Simulation summary

## monoclinic ZrO2 (P21/c), Sr on Zr's site next to a vacancy of O, charge +1, spin 1/2, on the O site with 3 Zr at a mean 2.09 Å, about C1 symmetry, nucleus: Sr with 7 O at 2.29 to 3.01 Å, part of the defect, 4.24 Å from the atom with the most spin
PBEsol on HSE06 geometries results
remark: this charge is never the stable one; the isotropic part lacks core polarization
isotropic HFC of ⁸⁷Sr: -2.12 MHz
axial part (A∥ − A_iso)/2 of the ⁸⁷Sr hyperfine interaction: -2.31 MHz

## ferroelectric orthorhombic hafnia, Ta_{Hf}–Sr_{Hf} pair, charge 0, spin 1/2, about C1 symmetry, nucleus: Sr with 8 O at 2.31 to 3.05 Å, part of the defect, 2.32 Å from the atom with the most spin
DD-PBE0 on HSE06 geometries results
remark: this charge is never the stable one; the electron may be partly the host's own; the isotropic part lacks core polarization
isotropic HFC of ⁸⁷Sr: -18.9 MHz
axial part (A∥ − A_iso)/2 of the ⁸⁷Sr hyperfine interaction: -7.11 MHz